Computed values

rhombohedral BSeF (R3m) by rev-vdW-DF2 -> average electron effective mass 0.40 m0
rhombohedral ZnPb₄S₄Se (R3m) by r²SCAN+rVV10 -> average electron effective mass 0.27 m0
tetragonal GaCo₂LiS₄ (I-42m) by DFT-r2SCAN -> average electron effective mass 1.64 m0
Ca2ScAuO6 (Fm-3m) by DFT-PBEsol (remark: doubtful) -> average electron effective mass 0.51 m0
In3Ga3SeS2Te3 (P1) by rVV10 (remark: doubtful: the gap is so narrow that the bands may be inverted) -> average electron effective mass 0.19 m0
K2HfH6 (P-62m) by DFT-r2SCAN -> average electron effective mass 1.52 m0
monoclinic HfBaSb₂O₈ (C2/m) by HLE17 -> average electron effective mass 0.65 m0
tetragonal SnCdLiNaTe₄ (I-4) by rVV10 -> average electron effective mass 0.19 m0
monoclinic BiP₃S₆ (P2₁/m) by DFT (LDA) -> average electron effective mass 0.37 m0
rhombohedral PbCaF₆ (R-3) by DFT-r2SCAN -> average electron effective mass 1.04 m0
Cd2SnSiP4 (I-4) by DFT-PBEsol -> average electron effective mass 0.11 m0
rhombohedral SnMg₂SiO₆ (R3) by PBEsol+D3(BJ) -> average electron effective mass 0.36 m0
rhombohedral Mg₅STe₄ (R3m) by DFT-PBEsol -> average electron effective mass 0.22 m0
tetragonal BiCr₂AgCl₈ (I422) by DFT-PBEsol (remark: not the ground state) -> average electron effective mass 1.46 m0
triclinic GaAgCl₃Br (P1) by r²SCAN+D3(BJ) -> average electron effective mass 0.52 m0
LiGaSe2 (I-42d) by r²SCAN+D3(BJ)-ATM -> average electron effective mass 0.28 m0